Computed values

formula; space group; theory; V/N [Å^3/atom]
Mg₃STe₂; Imm2; DFT (r2SCAN); 29.5
PtZn₃; I4/mmm; r²SCAN+SOC; 13.9